When the recoil ejection of C from the surface of H-terminated 4H-SiC(0001) with one H bonded to every topmost Si (C bound to the surface by 4 C-Si bonds and 2.10 Å lower than the top atom of the slab, kicked 25° off the outward normal along a random unobstructed azimuth, 0.98 nm² lateral cell, 0 K) is calculated with r2SCAN meta-GGA, the average C-Si bond length to the surface before the kick is 1.88 angstrom.